Simulation summary

orthorhombic CaMnSnO4 (space group #74) | r²SCAN+U | occupation n_2p per O atom 5.2 | mean energy of the filled oxygen 2p states measured from the valence band edge -3.75 eV
Rb2U2SnTe6 (space group C2/m) | r²SCAN+rVV10 | occupation n_4p per Rb atom 6.0 | mean energy of the filled rubidium 4p states measured from the valence band edge -11.53 eV | occupation n_6d per U atom 2.4 | occupation n_5f per U atom 2.9 | mean energy of the filled uranium 5f states measured from the valence band edge -0.60 eV | occupation n_5s per Sn atom 1.9
rhombohedral Cr2GeVS6 (space group #146) | r2SCAN | occupation n_3d per Cr atom 4.7 | mean energy of the filled chromium 3d states measured from the valence band edge -2.82 eV | occupation n_4s per Ge atom 1.4 | mean energy of the filled germanium 4s states measured from the valence band edge -9.38 eV | occupation n_4p per Ge atom 2.1 | occupation n_3d per V atom 3.7
tetragonal NiPd2Pt (space group #99) | r2SCAN | occupation n_3d per Ni atom 8.7 | band center ε_3d − EF of occupied Ni states -2.27 eV | occupation n_4d per Pd atom 9.3 | band center ε_4d − EF of occupied Pd states -2.73 eV | occupation n_5d per Pt atom 9.0 | band center ε_5d − EF of occupied Pt states -3.47 eV
CuIn2S4 (space group Imma) | r2SCAN | occupation n_3d per Cu atom 9.5 | mean energy of the filled copper 3d states measured from the valence band edge -2.47 eV | occupation n_5s per In atom 0.9 | mean energy of the filled indium 5s states measured from the valence band edge -6.41 eV | occupation n_5p per In atom 1.5 | occupation n_3p per S atom 4.7
C8H10N2O3 (space group Cc) | r²SCAN+rVV10 | occupation n_2p per N atom 3.3 | mean energy of the filled nitrogen 2p states measured from the valence band edge -5.31 eV
SnH5C2PO3 (space group Cc) | r²SCAN+rVV10 | occupation n_2p per C atom 3.4 | mean energy of the filled carbon 2p states measured from the valence band edge -4.40 eV | occupation n_3p per P atom 1.3 | mean energy of the filled phosphorus 3p states measured from the valence band edge -5.60 eV | occupation n_2p per O atom 5.0 | mean energy of the filled oxygen 2p states measured from the valence band edge -3.50 eV
orthorhombic Ba3Pd2Al9 (space group #71) | r2SCAN | occupation n_5p per Ba atom 5.9 | band center ε_5p − EF of occupied Ba states -13.69 eV | occupation n_4d per Pd atom 9.4 | band center ε_4d − EF of occupied Pd states -3.68 eV | occupation n_3p per Al atom 2.4 | band center ε_3p − EF of occupied Al states -2.81 eV
tetragonal Mg3Ag13 (space group #99) | r2SCAN | occupation n_4d per Ag atom 9.9 | band center ε_4d − EF of occupied Ag states -4.97 eV
rhombohedral lanthanum orthoferrite | r²SCAN+U | occupation n_5d per La atom 1.2 | mean energy of the filled lanthanum 5d states measured from the valence band edge -2.98 eV | occupation n_4f per La atom 0.2 | mean energy of the filled lanthanum 4f states measured from the valence band edge -2.15 eV | occupation n_3d per Fe atom 5.7 | mean energy of the filled iron 3d states measured from the valence band edge -5.46 eV
tetragonal In2GaF5 (space group #107) | r²SCAN+rVV10 | occupation n_4p per Ga atom 0.7 | mean energy of the filled gallium 4p states measured from the valence band edge -5.66 eV | occupation n_2p per F atom 5.5 | mean energy of the filled fluorine 2p states measured from the valence band edge -4.73 eV
tetragonal Sr2Au2In (space group #127) | r2SCAN | occupation n_5d per Au atom 9.8 | band center ε_5d − EF of occupied Au states -4.67 eV | occupation n_5s per In atom 1.7 | band center ε_5s − EF of occupied In states -5.06 eV | occupation n_5p per In atom 2.7 | band center ε_5p − EF of occupied In states -1.66 eV
triclinic C13H11CuN3O5S (space group #1) | r²SCAN+rVV10 | occupation n_2p per N atom 3.0 | mean energy of the filled nitrogen 2p states measured from the valence band edge -5.84 eV | occupation n_1s per H atom 0.7 | mean energy of the filled hydrogen 1s states measured from the valence band edge -6.22 eV | occupation n_3p per S atom 2.7 | mean energy of the filled sulfur 3p states measured from the valence band edge -5.21 eV
tetragonal Tl3Mn2Cl7 (space group #139) | r²SCAN+U+rVV10 | occupation n_6s per Tl atom 2.0 | mean energy of the filled thallium 6s states measured from the valence band edge -3.21 eV | occupation n_6p per Tl atom 0.7 | occupation n_3d per Mn atom 5.2 | mean energy of the filled manganese 3d states measured from the valence band edge -2.60 eV | occupation n_3p per Cl atom 5.6
tetragonal Ca8MgN4 (space group #87) | r2SCAN | occupation n_2p per N atom 4.9 | band center ε_2p − EF of occupied N states -2.30 eV
monoclinic Ti3Pt2Ga4 (space group #12) | r2SCAN | occupation n_3d per Ti atom 2.9 | band center ε_3d − EF of occupied Ti states -1.91 eV | occupation n_5d per Pt atom 8.9 | band center ε_5d − EF of occupied Pt states -4.36 eV | occupation n_4s per Ga atom 1.1 | band center ε_4s − EF of occupied Ga states -7.48 eV
Co4Ir5 (space group I4/mmm) | r2SCAN | occupation n_3d per Co atom 7.7 | band center ε_3d − EF of occupied Co states -2.70 eV | occupation n_5d per Ir atom 7.9 | band center ε_5d − EF of occupied Ir states -3.79 eV
hexagonal Zr2SnN (space group #194) | r2SCAN | occupation n_4d per Zr atom 2.9 | band center ε_4d − EF of occupied Zr states -3.01 eV | occupation n_5s per Sn atom 1.4 | band center ε_5s − EF of occupied Sn states -7.93 eV | occupation n_5p per Sn atom 2.8 | band center ε_5p − EF of occupied Sn states -3.41 eV
α-MgPd3 (space group #139) | r2SCAN | occupation n_4d per Pd atom 9.5 | band center ε_4d − EF of occupied Pd states -2.51 eV
Sr3Pd4Sb4 (space group Pmmm) | r²SCAN+rVV10 | occupation n_4d per Pd atom 9.5 | band center ε_4d − EF of occupied Pd states -2.91 eV | occupation n_5s per Sb atom 1.6 | band center ε_5s − EF of occupied Sb states -9.69 eV | occupation n_5p per Sb atom 3.9 | band center ε_5p − EF of occupied Sb states -2.93 eV
orthorhombic Au3ZnGa2 (space group #59) | r2SCAN | occupation n_4p per Ga atom 2.4 | band center ε_4p − EF of occupied Ga states -4.30 eV
tetragonal MgInGa2 (space group #123) | r2SCAN | occupation n_4p per Ga atom 2.2 | band center ε_4p − EF of occupied Ga states -3.56 eV
tetragonal Mg30CoSnO32 (space group #123) | r²SCAN+U | occupation n_2p per O atom 5.5 | mean energy of the filled oxygen 2p states measured from the valence band edge -5.23 eV
orthorhombic VOF3 (vanadyl trifluoride) (space group #19) | r²SCAN+rVV10 | occupation n_3d per V atom 2.7 | mean energy of the filled vanadium 3d states measured from the valence band edge -3.22 eV | occupation n_2p per O atom 4.5 | mean energy of the filled oxygen 2p states measured from the valence band edge -1.73 eV | occupation n_2p per F atom 5.4 | mean energy of the filled fluorine 2p states measured from the valence band edge -2.22 eV